Calculated properties

Crystal  Space group  Case  Functional  Result
orthorhombic PbHfCSn  No. 25  fixed PbVCSn cell  PBE+D3(BJ)  average nearest-neighbor distance ⟨dNN⟩ 2.351 angstrom; ⟨dNN⟩ (Hf site, 2-fold coordination) 2.070 angstrom
cubic MnNiSb  No. 216  fixed MnPtSb cell  PBE  average nearest-neighbor distance ⟨dNN⟩ 2.697 angstrom; ⟨dNN⟩ (Ni site, 8-fold coordination) 2.697 angstrom